Relaxed structures from a DFT study of Zn at the coincidence interface of Mo(110) with Ta-terminated WC-type TaN(0001)

They can include metastable forms and reference structures, such as a clean host or a free molecule. Learned potentials proposed many of the starting structures, and made any amorphous part.

A periodic cell (Mo89N42Ta56Zn), relaxed in r2SCAN with the first 43 atoms held:
188
Lattice="0 7.7175 0 -13.6428 0 0 -0.8689 -1.413 24.5561" pbc="T T T"
Mo -1.758 2.197 0.004
N -2.921 0.584 20.647
N -0.978 2.755 20.648
N -3.889 3.339 20.65
N -1.952 5.534 20.647
N -7.773 -1.166 20.66
N -10.701 -0.664 20.681
N -13.643 -0.034 20.654
N -5.828 1.098 20.654
N -8.746 1.564 20.668
N -11.68 2.104 20.679
N -6.8 3.826 20.656
N -9.723 4.302 20.677
N -12.662 4.89 20.669
N -4.857 6.083 20.653
Ta -3.247 -0.994 22.13
Ta -6.16 -0.54 22.134
Ta -9.056 -0.163 22.14
Ta -11.999 0.39 22.127
Ta -1.297 1.133 22.113
Ta -4.219 1.757 22.135
Ta -7.124 2.152 22.134
Ta -10.029 2.562 22.143
Ta -12.984 3.204 22.12
Ta -2.275 3.939 22.121
Ta -5.192 4.478 22.135
Ta -8.088 4.849 22.136
Ta -11.01 5.319 22.138
Ta -13.963 6.031 22.116
Mo -5.319 0.777 24.472
Mo -13.533 0.854 24.507
Mo -8.064 0.914 24.455
Mo -10.793 0.975 24.521
Mo -3.522 3.332 24.538
Mo -14.448 3.413 24.513
Mo -6.231 3.389 24.458
Mo -11.696 3.512 24.545
Mo -8.98 3.528 24.464
Mo -4.416 5.9 24.501
Mo -12.614 6.034 24.532
Mo -7.147 6.01 24.453
Mo -1.721 5.962 24.546
Mo -9.89 6.125 24.488
Mo -8.1 1.006 2.149
Mo -5.382 0.976 2.139
Mo -6.29 3.561 2.137
Mo -7.193 6.144 2.136
Mo -13.559 0.979 2.22
Mo -10.833 1.011 2.183
Mo -2.657 0.961 2.179
Mo -3.567 3.537 2.172
Mo -0.824 3.54 2.203
Mo -11.745 3.576 2.204
Mo -9.006 3.583 2.16
Mo -12.652 6.136 2.217
Mo -4.478 6.115 2.154
Mo -1.737 6.107 2.191
Mo -9.917 6.156 2.173
Mo -12.644 2.27 4.415
Mo -9.913 2.279 4.405
Mo -7.195 2.275 4.384
Mo -4.477 2.261 4.387
Mo -1.744 2.262 4.413
Mo -13.561 4.842 4.413
Mo -10.82 4.848 4.413
Mo -5.385 4.84 4.387
Mo -2.657 4.83 4.399
Mo -8.103 4.851 4.397
Mo -11.73 7.416 4.418
Mo -9.005 7.428 4.396
Mo -6.294 7.418 4.386
Mo -3.565 7.401 4.393
Mo -0.838 7.411 4.408
Mo -13.548 0.977 6.632
Mo -10.821 0.985 6.648
Mo -5.381 0.968 6.634
Mo -2.656 0.975 6.624
Mo -6.289 3.545 6.641
Mo -3.565 3.546 6.625
Mo -11.728 3.558 6.637
Mo -9.001 3.555 6.643
Mo -0.824 3.552 6.63
Mo -12.644 6.129 6.629
Mo -9.912 6.132 6.647
Mo -7.195 6.124 6.646
Mo -4.473 6.114 6.63
Mo -1.729 6.116 6.64
Mo -8.115 0.986 6.662
Mo -3.556 -0.346 8.849
Mo -0.827 -0.318 8.816
Mo -1.731 2.24 8.821
Mo -12.658 2.267 8.844
Mo -2.637 4.806 8.839
Mo -10.803 4.89 8.835
Mo -11.733 -0.289 8.87
Mo -8.996 -0.29 8.898
Mo -6.285 -0.325 8.883
Mo -4.47 2.234 8.856
Mo -9.939 2.31 8.918
Mo -7.188 2.252 8.888
Mo -13.524 4.821 8.876
Mo -8.093 4.843 8.895
Mo -5.379 4.809 8.867
Mo -2.657 0.899 11.027
Mo -3.559 3.445 11.034
Mo -5.356 0.868 11.1
Mo -13.541 1.011 11.066
Mo -8.103 0.977 11.13
Mo -10.823 1.075 11.089
Mo -6.265 3.465 11.118
Mo -0.849 3.529 11.104
Mo -8.974 3.599 11.117
Zn -11.679 3.661 11.079
Mo -4.458 5.996 11.065
Mo -7.173 6.089 11.131
Mo -1.737 6.092 11.067
Mo -12.648 6.196 11.064
Mo -9.943 6.182 11.108
Ta -10.05 2.591 13.428
Ta -12.983 3.196 13.443
Ta -8.103 4.879 13.45
Ta -6.172 -0.505 13.456
Ta -9.07 -0.144 13.451
Ta -12.008 0.392 13.467
Ta -1.308 1.118 13.474
Ta -4.23 1.773 13.454
Ta -7.141 2.182 13.455
Ta -2.286 3.933 13.472
Ta -5.203 4.507 13.454
Ta -11.029 5.341 13.455
Ta -13.97 6.008 13.484
Ta -3.259 6.722 13.464
N -10.706 -0.657 14.913
N -13.647 -0.04 14.932
N -2.928 0.59 14.94
N -5.836 1.114 14.937
N -8.761 1.584 14.919
N -11.688 2.102 14.909
N -0.973 2.756 14.932
N -3.896 3.347 14.941
N -6.807 3.841 14.934
N -9.727 4.319 14.915
N -12.67 4.89 14.919
N -1.959 5.533 14.945
N -4.866 6.095 14.94
N -7.781 6.568 14.932
Ta -9.09 -0.06 16.347
Ta -12.014 0.486 16.349
Ta -7.142 2.176 16.349
Ta -10.064 2.686 16.342
Ta -12.986 3.256 16.344
Ta -8.115 4.915 16.348
Ta -11.038 5.439 16.346
Ta -6.168 -0.563 16.352
Ta -1.296 1.089 16.353
Ta -4.221 1.662 16.353
Ta -2.27 3.857 16.354
Ta -5.195 4.41 16.352
Ta -13.964 6.031 16.354
Ta -3.247 6.622 16.354
N -10.71 -0.619 17.795
N -13.636 -0.034 17.794
N -2.918 0.553 17.794
N -5.839 1.088 17.795
N -8.762 1.597 17.794
N -11.686 2.144 17.792
N -0.966 2.738 17.793
N -3.892 3.31 17.795
N -6.813 3.829 17.795
N -9.736 4.344 17.794
N -12.661 4.91 17.793
N -1.943 5.506 17.795
N -4.866 6.06 17.795
N -7.787 6.57 17.795
Ta -3.243 -1.098 19.236
Ta -6.164 -0.571 19.239
Ta -9.086 -0.069 19.242
Ta -12.009 0.485 19.24
Ta -1.293 1.088 19.233
Ta -4.217 1.657 19.237
Ta -7.137 2.168 19.239
Ta -10.061 2.68 19.242
Ta -12.984 3.257 19.237
Ta -2.269 3.856 19.235
Ta -5.19 4.405 19.238
Ta -8.112 4.907 19.24
Ta -11.035 5.437 19.242
Ta -13.96 6.032 19.237

A periodic cell (Mo89N42Ta56Zn), relaxed in r2SCAN with the first 43 atoms held:
188
Lattice="0 7.7175 0 -13.6428 0 0 -0.8689 -1.413 24.5561" pbc="T T T"
Mo -1.758 2.197 0.004
N -2.921 0.584 20.647
N -0.978 2.755 20.648
N -3.889 3.339 20.65
N -1.952 5.534 20.647
N -7.773 -1.166 20.66
N -10.701 -0.664 20.681
N -13.643 -0.034 20.654
N -5.828 1.098 20.654
N -8.746 1.564 20.668
N -11.68 2.104 20.679
N -6.8 3.826 20.656
N -9.723 4.302 20.677
N -12.662 4.89 20.669
N -4.857 6.083 20.653
Ta -3.247 -0.994 22.13
Ta -6.16 -0.54 22.134
Ta -9.056 -0.163 22.14
Ta -11.999 0.39 22.127
Ta -1.297 1.133 22.113
Ta -4.219 1.757 22.135
Ta -7.124 2.152 22.134
Ta -10.029 2.562 22.143
Ta -12.984 3.204 22.12
Ta -2.275 3.939 22.121
Ta -5.192 4.478 22.135
Ta -8.088 4.849 22.136
Ta -11.01 5.319 22.138
Ta -13.963 6.031 22.116
Mo -5.319 0.777 24.472
Mo -13.533 0.854 24.507
Mo -8.064 0.914 24.455
Mo -10.793 0.975 24.521
Mo -3.522 3.332 24.538
Mo -14.448 3.413 24.513
Mo -6.231 3.389 24.458
Mo -11.696 3.512 24.545
Mo -8.98 3.528 24.464
Mo -4.416 5.9 24.501
Mo -12.614 6.034 24.532
Mo -7.147 6.01 24.453
Mo -1.721 5.962 24.546
Mo -9.89 6.125 24.488
Mo -8.101 1.016 2.147
Mo -5.386 0.988 2.14
Mo -6.291 3.569 2.134
Mo -7.198 6.155 2.141
Mo -13.559 0.99 2.217
Mo -10.834 1.021 2.187
Mo -2.656 0.971 2.182
Mo -3.572 3.547 2.167
Mo -11.748 3.588 2.202
Mo -9.009 3.593 2.163
Mo -0.826 3.551 2.206
Mo -12.656 6.148 2.22
Mo -4.478 6.125 2.156
Mo -1.74 6.117 2.189
Mo -9.92 6.168 2.173
Mo -12.649 2.291 4.419
Mo -9.916 2.302 4.404
Mo -7.205 2.296 4.389
Mo -4.48 2.279 4.387
Mo -1.754 2.284 4.405
Mo -2.659 4.85 4.405
Mo -13.564 4.863 4.416
Mo -10.825 4.869 4.413
Mo -8.105 4.871 4.391
Mo -5.391 4.858 4.385
Mo -11.735 7.439 4.417
Mo -9.013 7.446 4.405
Mo -6.298 7.437 4.387
Mo -3.572 7.422 4.391
Mo -0.838 7.434 4.414
Mo -13.562 1.014 6.628
Mo -10.828 1.02 6.647
Mo -5.388 1 6.635
Mo -2.65 1.002 6.637
Mo -11.737 3.588 6.646
Mo -6.296 3.574 6.64
Mo -3.574 3.578 6.623
Mo -0.827 3.58 6.63
Mo -4.481 6.147 6.627
Mo -12.645 6.16 6.635
Mo -9.917 6.161 6.648
Mo -7.202 6.152 6.645
Mo -1.746 6.156 6.628
Mo -8.109 1.013 6.651
Mo -9.029 3.593 6.667
Mo -3.559 -0.302 8.844
Mo -11.722 -0.208 8.833
Mo -1.746 2.29 8.813
Mo -2.651 4.846 8.829
Mo -13.58 4.883 8.836
Mo -9.009 -0.253 8.895
Mo -6.294 -0.293 8.88
Mo -0.799 -0.289 8.866
Mo -12.657 2.329 8.862
Mo -9.916 2.331 8.9
Mo -7.2 2.293 8.895
Mo -4.48 2.266 8.852
Mo -5.389 4.848 8.865
Mo -10.86 4.932 8.916
Mo -8.104 4.871 8.896
Mo -2.664 0.974 11.04
Mo -3.574 3.493 11.024
Mo -5.37 0.899 11.09
Mo -8.098 1.023 11.136
Mo -13.577 1.097 11.064
Mo -10.864 1.11 11.098
Mo -6.273 3.503 11.117
Mo -9.03 3.63 11.13
Mo -0.83 3.622 11.079
Mo -11.752 3.713 11.082
Mo -4.469 6.047 11.057
Mo -7.188 6.111 11.127
Mo -1.775 6.153 11.093
Zn -12.608 6.291 11.08
Mo -9.9 6.251 11.109
Ta -9.06 -0.133 13.45
Ta -11.012 5.31 13.424
Ta -13.952 5.948 13.444
Ta -6.166 -0.499 13.455
Ta -11.995 0.356 13.454
Ta -1.292 1.06 13.477
Ta -4.221 1.758 13.459
Ta -7.131 2.197 13.458
Ta -10.03 2.567 13.45
Ta -12.983 3.139 13.475
Ta -2.275 3.89 13.474
Ta -5.194 4.504 13.454
Ta -8.098 4.882 13.456
Ta -3.251 6.7 13.466
N -10.694 -0.666 14.911
N -13.639 -0.071 14.917
N -2.925 0.568 14.943
N -5.828 1.109 14.939
N -8.745 1.576 14.931
N -11.673 2.082 14.91
N -0.976 2.722 14.936
N -3.892 3.336 14.942
N -6.801 3.84 14.938
N -9.726 4.311 14.915
N -12.654 4.847 14.913
N -1.941 5.514 14.934
N -4.859 6.086 14.94
N -7.772 6.565 14.934
Ta -9.083 -0.069 16.348
Ta -12.006 0.468 16.344
Ta -10.057 2.677 16.346
Ta -12.982 3.238 16.349
Ta -11.033 5.428 16.34
Ta -13.954 6.011 16.342
Ta -6.162 -0.57 16.352
Ta -1.29 1.069 16.352
Ta -4.215 1.651 16.354
Ta -7.135 2.171 16.353
Ta -2.265 3.843 16.354
Ta -5.189 4.403 16.353
Ta -8.11 4.909 16.35
Ta -3.239 6.608 16.353
N -10.706 -0.628 17.793
N -13.631 -0.049 17.79
N -2.913 0.543 17.794
N -5.835 1.082 17.796
N -8.757 1.59 17.797
N -11.68 2.133 17.794
N -0.964 2.726 17.793
N -3.888 3.302 17.795
N -6.808 3.824 17.796
N -9.733 4.338 17.794
N -12.656 4.901 17.79
N -1.936 5.496 17.792
N -4.861 6.054 17.796
N -7.783 6.565 17.797
Ta -3.24 -1.103 19.236
Ta -6.161 -0.574 19.239
Ta -9.084 -0.072 19.242
Ta -12.007 0.48 19.239
Ta -1.291 1.082 19.233
Ta -4.215 1.653 19.238
Ta -7.135 2.165 19.24
Ta -10.059 2.676 19.243
Ta -12.982 3.252 19.238
Ta -2.266 3.851 19.234
Ta -5.188 4.401 19.239
Ta -8.11 4.904 19.241
Ta -11.033 5.432 19.241
Ta -13.958 6.026 19.234

A periodic cell (Mo89N42Ta56Zn), relaxed in r2SCAN with the first 43 atoms held:
188
Lattice="0 7.7175 0 -13.6428 0 0 -0.8689 -1.413 24.5561" pbc="T T T"
Mo -1.758 2.197 0.004
N -2.921 0.584 20.647
N -0.978 2.755 20.648
N -3.889 3.339 20.65
N -1.952 5.534 20.647
N -7.773 -1.166 20.66
N -10.701 -0.664 20.681
N -13.643 -0.034 20.654
N -5.828 1.098 20.654
N -8.746 1.564 20.668
N -11.68 2.104 20.679
N -6.8 3.826 20.656
N -9.723 4.302 20.677
N -12.662 4.89 20.669
N -4.857 6.083 20.653
Ta -3.247 -0.994 22.13
Ta -6.16 -0.54 22.134
Ta -9.056 -0.163 22.14
Ta -11.999 0.39 22.127
Ta -1.297 1.133 22.113
Ta -4.219 1.757 22.135
Ta -7.124 2.152 22.134
Ta -10.029 2.562 22.143
Ta -12.984 3.204 22.12
Ta -2.275 3.939 22.121
Ta -5.192 4.478 22.135
Ta -8.088 4.849 22.136
Ta -11.01 5.319 22.138
Ta -13.963 6.031 22.116
Mo -5.319 0.777 24.472
Mo -13.533 0.854 24.507
Mo -8.064 0.914 24.455
Mo -10.793 0.975 24.521
Mo -3.522 3.332 24.538
Mo -14.448 3.413 24.513
Mo -6.231 3.389 24.458
Mo -11.696 3.512 24.545
Mo -8.98 3.528 24.464
Mo -4.416 5.9 24.501
Mo -12.614 6.034 24.532
Mo -7.147 6.01 24.453
Mo -1.721 5.962 24.546
Mo -9.89 6.125 24.488
Mo -8.097 0.999 2.147
Mo -5.382 0.969 2.142
Mo -6.285 3.553 2.132
Mo -7.191 6.137 2.138
Mo -13.557 0.97 2.216
Mo -10.83 1.002 2.185
Mo -2.653 0.953 2.184
Mo -3.568 3.528 2.169
Mo -0.822 3.532 2.205
Mo -11.741 3.566 2.201
Mo -9.003 3.575 2.161
Mo -12.652 6.127 2.219
Mo -9.916 6.149 2.168
Mo -4.474 6.106 2.153
Mo -1.738 6.099 2.188
Mo -4.472 2.248 4.388
Mo -1.743 2.246 4.408
Mo -12.641 2.254 4.411
Mo -9.91 2.263 4.406
Mo -7.194 2.259 4.391
Mo -13.562 4.823 4.408
Mo -10.816 4.829 4.414
Mo -8.095 4.837 4.387
Mo -5.383 4.826 4.386
Mo -2.651 4.814 4.401
Mo -11.725 7.399 4.412
Mo -9.002 7.409 4.397
Mo -6.285 7.401 4.381
Mo -3.563 7.387 4.392
Mo -0.828 7.394 4.417
Mo -5.376 0.946 6.636
Mo -13.546 0.956 6.63
Mo -10.813 0.964 6.638
Mo -8.088 0.956 6.638
Mo -2.649 0.953 6.626
Mo -11.729 3.536 6.631
Mo -8.997 3.533 6.644
Mo -6.282 3.524 6.641
Mo -3.558 3.52 6.628
Mo -0.807 3.522 6.642
Mo -12.63 6.1 6.633
Mo -9.906 6.104 6.646
Mo -4.466 6.089 6.629
Mo -1.736 6.098 6.626
Mo -7.202 6.103 6.658
Mo -3.55 -0.369 8.849
Mo -0.814 -0.353 8.818
Mo -11.735 -0.339 8.847
Mo -1.716 2.209 8.832
Mo -9.887 2.279 8.837
Mo -13.553 4.804 8.825
Mo -2.633 4.773 8.843
Mo -6.274 -0.357 8.877
Mo -9.019 -0.304 8.919
Mo -12.606 2.224 8.886
Mo -7.178 2.231 8.891
Mo -4.464 2.205 8.857
Mo -10.81 4.82 8.875
Mo -8.079 4.815 8.895
Mo -5.371 4.785 8.871
Mo -2.649 0.866 11.025
Mo -3.55 3.401 11.04
Mo -12.606 6.146 11.048
Mo -5.349 0.834 11.102
Mo -13.563 0.923 11.102
Zn -10.755 1.038 11.076
Mo -8.051 0.954 11.122
Mo -6.252 3.448 11.124
Mo -9.025 3.54 11.118
Mo -0.809 3.501 11.089
Mo -11.726 3.598 11.07
Mo -7.179 6.049 11.128
Mo -4.446 5.972 11.074
Mo -1.735 6.039 11.051
Mo -9.894 6.161 11.098
Ta -9.085 -0.126 13.433
Ta -12.01 0.435 13.44
Ta -6.179 -0.518 13.454
Ta -1.316 1.15 13.476
Ta -4.236 1.779 13.454
Ta -7.144 2.176 13.451
Ta -10.061 2.609 13.456
Ta -13.003 3.231 13.491
Ta -2.293 3.949 13.471
Ta -5.209 4.504 13.454
Ta -8.109 4.866 13.451
Ta -11.031 5.36 13.46
Ta -13.976 6.048 13.471
Ta -3.263 6.738 13.459
N -10.72 -0.644 14.907
N -13.644 -0.014 14.927
N -2.931 0.598 14.942
N -5.84 1.114 14.934
N -8.759 1.588 14.918
N -11.7 2.132 14.919
N -0.991 2.768 14.947
N -3.901 3.354 14.942
N -6.814 3.843 14.933
N -9.736 4.322 14.917
N -12.672 4.909 14.928
N -1.959 5.551 14.939
N -4.87 6.099 14.938
N -7.793 6.574 14.922
Ta -6.173 -0.56 16.349
Ta -9.095 -0.055 16.343
Ta -12.016 0.498 16.344
Ta -7.145 2.18 16.348
Ta -10.068 2.692 16.347
Ta -8.12 4.92 16.347
Ta -11.044 5.451 16.349
Ta -1.3 1.098 16.355
Ta -4.225 1.666 16.352
Ta -12.993 3.27 16.357
Ta -2.277 3.868 16.356
Ta -5.199 4.416 16.352
Ta -13.967 6.045 16.353
Ta -3.251 6.63 16.353
N -10.714 -0.612 17.794
N -13.637 -0.027 17.794
N -2.922 0.558 17.795
N -5.842 1.09 17.794
N -8.765 1.6 17.794
N -11.688 2.149 17.796
N -0.971 2.745 17.796
N -3.896 3.314 17.795
N -6.816 3.832 17.794
N -9.739 4.349 17.796
N -12.664 4.92 17.797
N -1.946 5.514 17.795
N -4.869 6.064 17.794
N -7.791 6.574 17.793
Ta -3.245 -1.096 19.236
Ta -6.165 -0.569 19.238
Ta -9.087 -0.066 19.241
Ta -12.011 0.489 19.24
Ta -1.295 1.091 19.234
Ta -4.219 1.659 19.237
Ta -7.139 2.17 19.238
Ta -10.062 2.683 19.244
Ta -12.986 3.261 19.24
Ta -2.271 3.86 19.235
Ta -5.192 4.407 19.238
Ta -8.113 4.909 19.24
Ta -11.037 5.44 19.244
Ta -13.962 6.036 19.236

A periodic cell (Mo89N42Ta56Zn), relaxed in r2SCAN with the first 43 atoms held:
188
Lattice="0 7.7175 0 -13.6428 0 0 -0.8689 -1.413 24.5561" pbc="T T T"
Mo -1.758 2.197 0.004
N -2.921 0.584 20.647
N -0.978 2.755 20.648
N -3.889 3.339 20.65
N -1.952 5.534 20.647
N -7.773 -1.166 20.66
N -10.701 -0.664 20.681
N -13.643 -0.034 20.654
N -5.828 1.098 20.654
N -8.746 1.564 20.668
N -11.68 2.104 20.679
N -6.8 3.826 20.656
N -9.723 4.302 20.677
N -12.662 4.89 20.669
N -4.857 6.083 20.653
Ta -3.247 -0.994 22.13
Ta -6.16 -0.54 22.134
Ta -9.056 -0.163 22.14
Ta -11.999 0.39 22.127
Ta -1.297 1.133 22.113
Ta -4.219 1.757 22.135
Ta -7.124 2.152 22.134
Ta -10.029 2.562 22.143
Ta -12.984 3.204 22.12
Ta -2.275 3.939 22.121
Ta -5.192 4.478 22.135
Ta -8.088 4.849 22.136
Ta -11.01 5.319 22.138
Ta -13.963 6.031 22.116
Mo -5.319 0.777 24.472
Mo -13.533 0.854 24.507
Mo -8.064 0.914 24.455
Mo -10.793 0.975 24.521
Mo -3.522 3.332 24.538
Mo -14.448 3.413 24.513
Mo -6.231 3.389 24.458
Mo -11.696 3.512 24.545
Mo -8.98 3.528 24.464
Mo -4.416 5.9 24.501
Mo -12.614 6.034 24.532
Mo -7.147 6.01 24.453
Mo -1.721 5.962 24.546
Mo -9.89 6.125 24.488
Mo -5.387 0.999 2.142
Mo -6.294 3.583 2.134
Mo -7.2 6.164 2.137
Mo -13.563 1.004 2.221
Mo -10.838 1.034 2.187
Mo -8.106 1.028 2.151
Mo -2.659 0.982 2.18
Mo -11.75 3.6 2.206
Mo -9.011 3.604 2.16
Mo -3.572 3.558 2.17
Mo -0.827 3.564 2.204
Mo -4.483 6.137 2.151
Mo -1.742 6.13 2.192
Mo -12.659 6.163 2.217
Mo -9.924 6.179 2.176
Mo -11.74 -0.255 4.417
Mo -9.016 -0.249 4.399
Mo -12.654 2.317 4.418
Mo -9.925 2.323 4.413
Mo -7.209 2.318 4.389
Mo -4.487 2.303 4.384
Mo -1.755 2.31 4.411
Mo -13.57 4.888 4.419
Mo -10.828 4.895 4.411
Mo -8.115 4.895 4.394
Mo -5.395 4.879 4.384
Mo -2.668 4.875 4.398
Mo -3.574 7.444 4.395
Mo -6.303 7.457 4.385
Mo -0.841 7.459 4.417
Mo -13.564 1.05 6.632
Mo -8.117 1.046 6.649
Mo -5.397 1.036 6.631
Mo -2.668 1.048 6.626
Mo -11.745 3.629 6.644
Mo -6.304 3.61 6.639
Mo -3.57 3.609 6.634
Mo -0.839 3.621 6.628
Mo -12.656 6.195 6.644
Mo -7.211 6.185 6.644
Mo -4.49 6.184 6.624
Mo -1.75 6.188 6.628
Mo -10.835 1.053 6.65
Mo -9.025 3.623 6.657
Mo -9.944 6.204 6.67
Mo -3.573 -0.258 8.837
Mo -0.858 -0.217 8.829
Mo -4.484 2.317 8.847
Mo -12.643 2.412 8.832
Mo -2.666 4.904 8.816
Mo -11.782 -0.162 8.911
Mo -9.023 -0.221 8.899
Mo -6.306 -0.248 8.875
Mo -7.211 2.328 8.891
Mo -1.718 2.326 8.86
Mo -9.927 2.373 8.893
Mo -13.581 4.948 8.851
Mo -8.117 4.917 8.902
Mo -5.402 4.886 8.857
Mo -10.839 4.956 8.9
Mo -3.588 3.583 11.025
Mo -4.489 6.104 11.037
Mo -8.112 1.047 11.132
Mo -5.382 0.95 11.081
Mo -2.703 1.055 11.071
Zn -13.543 1.204 11.081
Mo -10.826 1.184 11.099
Mo -6.287 3.536 11.108
Mo -9.024 3.679 11.138
Mo -0.865 3.724 11.07
Mo -11.784 3.753 11.086
Mo -7.195 6.15 11.127
Mo -1.755 6.246 11.084
Mo -12.679 6.345 11.075
Mo -9.956 6.286 11.128
Ta -11.974 0.32 13.421
Ta -1.277 0.99 13.444
Ta -10.019 2.577 13.449
Ta -6.156 -0.496 13.456
Ta -9.055 -0.131 13.456
Ta -4.214 1.736 13.461
Ta -7.125 2.207 13.457
Ta -12.962 3.096 13.455
Ta -2.256 3.827 13.473
Ta -5.183 4.495 13.457
Ta -8.087 4.899 13.459
Ta -10.991 5.286 13.45
Ta -13.951 5.891 13.482
Ta -3.24 6.654 13.471
N -10.691 -0.676 14.911
N -13.622 -0.12 14.916
N -2.908 0.549 14.935
N -5.822 1.101 14.939
N -8.737 1.571 14.933
N -11.659 2.069 14.908
N -0.965 2.686 14.918
N -3.889 3.314 14.941
N -6.792 3.836 14.94
N -9.709 4.302 14.928
N -12.64 4.825 14.909
N -1.946 5.478 14.939
N -4.854 6.075 14.943
N -7.765 6.565 14.938
Ta -12.001 0.455 16.338
Ta -1.28 1.047 16.341
Ta -10.05 2.666 16.348
Ta -12.975 3.217 16.343
Ta -11.025 5.416 16.345
Ta -13.95 5.99 16.35
Ta -6.155 -0.577 16.354
Ta -9.077 -0.075 16.351
Ta -4.207 1.637 16.353
Ta -7.129 2.164 16.353
Ta -2.259 3.822 16.351
Ta -5.182 4.392 16.354
Ta -8.102 4.904 16.354
Ta -3.234 6.593 16.355
N -10.703 -0.634 17.793
N -13.626 -0.059 17.787
N -2.907 0.533 17.791
N -5.83 1.076 17.797
N -8.753 1.584 17.798
N -11.676 2.122 17.79
N -0.959 2.711 17.788
N -3.883 3.292 17.794
N -6.804 3.819 17.798
N -9.727 4.33 17.797
N -12.651 4.888 17.791
N -1.935 5.483 17.793
N -4.857 6.046 17.796
N -7.778 6.56 17.798
Ta -6.159 -0.577 19.24
Ta -9.082 -0.075 19.243
Ta -12.005 0.475 19.237
Ta -1.288 1.076 19.231
Ta -4.212 1.648 19.237
Ta -7.133 2.162 19.24
Ta -10.057 2.672 19.244
Ta -12.98 3.246 19.236
Ta -2.264 3.845 19.234
Ta -5.186 4.397 19.239
Ta -8.107 4.901 19.242
Ta -11.031 5.428 19.242
Ta -13.955 6.02 19.235
Ta -3.238 6.609 19.236
